Cd4Te3Se (Pmm2) / HSE06 with spin-orbit coupling where it matters, at 300 K / hole density-of-states effective mass (HSE06): 0.48 m0